According to HSE06, a neutral Sb vacancy (site 4 of 7) in InGa5AlSb7 [Cm] (28-atom cell, from the pure elements) (remark: doubtful: it includes the strain energy of another functional's geometry) has a formation enthalpy of 2.7 eV.